Simulation summary

gaseous ScCp2H⁻, doublet, anion of: bis(cyclopentadienyl)hydridoscandium / ωB97X-D3(BJ) / minimum Sc–C distance between central atom and ligand: 2.487 angstrom / maximum centre-to-ligand Sc–C distance: 2.548 angstrom / scandium–hydrogen distance (centre to ligand): 1.960 angstrom / centroid–Sc–centroid angle of the Cp rings: 137 degrees / ∠(Cp–Sc–H)_min: 111 degrees / θ_max(Cp–Sc–H): 112 degrees